Calculated properties

r2SCAN+SOC gives neutral Ba on the La site in BaLaPd2Sb2 (space group P-3m1) (24-atom supercell, elemental reference states) (remark: doubtful: it includes the strain energy of another functional's geometry) a defect formation energy of 1.15 eV.
MACE-MPA-0 (machine-learned potential) predicts that La3Ni3Ge2 (space group Cmcm) has an energy of formation of -0.58 eV/atom.
r2SCAN+rVV10 predicts that β-RbCrCl3(110) (12.0-Å-thick slab) (remark: not the ground state; doubtful: it includes the strain energy of another functional's geometry) has a surface energy of 0.16 J/m2.
HISS gives Ti4MoN4(100) (space group I4/m) (13.2-Å-thick slab) a work function of 2.74 eV.
PET-MAD-S 1.6 (machine-learned potential) predicts that LiB6C (space group Amm2) has a volume of 7.4 Å³/atom.
PET-OMat-S (machine-learned potential) gives a neutral Ti-site vacancy in TiCo2Pt (space group P4/mmm) (32-atom supercell, elemental reference states) a defect formation energy of 3.98 eV.
mBEEF gives MoPt2SiGe2(010) (space group Pmc2_1) (9.3-Å-thick slab) a work function of 4.42 eV.
optB88-vdW gives Sb at the Pt position (site 1 of 2) in SnPt3Se8 (space group C2/m) (1/6 substitution) a substitution energy of 1.02 eV.
HSE06 predicts that BaSrCdPBi(100) (space group Cmc2_1) (9.2-Å-thick slab) has a computed smallest direct gap of 0.826 eV.
LDA+U predicts that Co at the Zr position in cubic perovskite barium zirconium oxide (1/8 substitution) (remark: doubtful) has a net spin moment of the cell of 5 μB and a largest spin moment on one atom of 3.232 μB.
PBEsol predicts that Ga5PAs4 (space group I-4m2) has a computed smallest direct gap of 0.665 eV. As measured, GaP0.2As0.8 (alloy, F-43m) has a band gap of 1.67 eV (polycrystal, 1e+17 carriers per cm³, 300 K, direct, electroreflectance).
r2SCAN gives Sn at the Ga position in BaGa (space group I4/mmm) (Sn doping level: 3.12%) (remark: doubtful: the cells may differ in a second way, such as a distortion that only some of them made, so their differences needn't come from the stated change) a density of states within about 0.4 eV of the Fermi level of 0.600 states/eV per atom.
r2SCAN+D3(BJ) gives neutral Ga on the In site (next to 1 In, 1 S and 2 Se) in In3GaSe2S2 (space group Pm) (32-atom supercell, elemental reference states) a defect formation energy of -0.08 eV.
DD-RSH-CAM predicts that Se at the O position in scheelite-type lutetium vanadate (Se doping level: 6.25%) has a computed widest gap near the Fermi level of 3.327 eV and a computed gap between filled and empty levels of 3.327 eV. Experiment gives undoped LuVO4 (I41/amd) a band gap of 3.8 eV (single crystal).
BEEF-vdW gives Sc7SnGeTe2 (space group Cm) (remark: doubtful: it includes the strain energy of another functional's geometry) an energy of mixing from Sc7Ge2Te2 and Sc7Sn2Te2 in the Imm2 structure of 2.273 meV/atom.
PBEsol predicts that KRhTe2(11-20) (space group R3m) (6.1-Å-thick slab) has a mean distance to the nearest neighbour of 2.788 Å, a distance between the film's outermost nuclei of 5.164 Å and a shortest distance between two atoms of 2.538 Å.
r2SCAN predicts that a neutral Al-site vacancy (site 3 of 4) in InAl2Sb3 (space group Pm) (24-atom supercell) has a mean outward shift of the defect site's first shell of neighbours of -0.201 Å and a largest shift of a host atom of 0.526 Å.
r2SCAN gives Ir4Ni4Pd (space group I4/mmm) a net moment of 0.56 μB/atom.
r2SCAN+SOC gives Mg6PtAg2 (space group P-3m1) (remark: doubtful: it includes the strain energy of another functional's geometry) an energy of formation of -0.29 eV/atom.
LDA gives Y3Co2Sn3 (space group P-1) a density of states within about 0.4 eV of the Fermi level of 0.686 states/eV per atom.
WC gives Ga4AlSb5(100) (space group I-4) (19.4-Å-thick slab) (remark: doubtful: it includes the strain energy of another functional's geometry) a surface energy of 0.70 J/m2.
HSE06 gives SiSn(110) (space group P4_322) (8.5 Å film with H-terminated surfaces) an electron affinity of 3.43 eV.
r2SCAN predicts that La3As2S(10-10) (space group P-3m1) (11.1-Å-thick slab) has a mean distance to the nearest neighbour of 2.893 Å, a distance between the film's outermost nuclei of 9.701 Å and a shortest distance between two atoms of 2.820 Å.
r2SCAN gives La2AsN (space group P4/mmm) a density of 6.168 g/cm³, a mean distance to the nearest neighbour of 2.908 Å, a mean distance from N to its 6 nearest neighbours of 2.912 Å and a mean distance from As to its 6 nearest neighbours of 2.912 Å.
SOGGA predicts that Al at the Ni position (8-fold site) in Hf2IrNi3Si4 (space group P-4m2) (1/12 substitution) has a density of states within about 0.4 eV of the Fermi level of 0.360 states/eV per atom.
r2SCAN+D3(BJ) predicts that a sheet of SiTe (space group Cmc21) (3 layers) has an ionization energy of 4.65 eV.
HSE06 predicts that the neutral P self-interstitial in CaTiP2O8 (space group C2/m) (36-atom supercell) has a computed widest gap near the Fermi level of 2.593 eV, a computed gap between filled and empty levels of 1.654 eV, a net spin moment of the cell of 1 μB and a largest spin moment on one atom of 0.751 μB.
HSE06 gives CdZn2S2Se (space group P63mc) an energy of formation of -0.86 eV/atom.
PET-OMAD-S (machine-learned potential) gives BaInSb (space group Pnma) an energy of formation of -0.73 eV/atom.
r2SCAN gives a neutral Zn-site vacancy (4-fold site) in La2AgZn3Ga4 (space group P-4m2) (30-atom supercell, elemental reference states) a defect formation energy of 1.76 eV.
SevenNet-0 (machine-learned potential) predicts that F at the O position (site 2 of 8) in Hf3ZrO8 (space group Pm) (1/16 substitution) has a substitution energy of 0.39 eV.
r2SCAN+D3(BJ)-ATM predicts that a neutral Li interstitial in GaAlTeSe (space group P3m1) (48-atom supercell, elemental reference states) has a defect formation energy of -0.08 eV.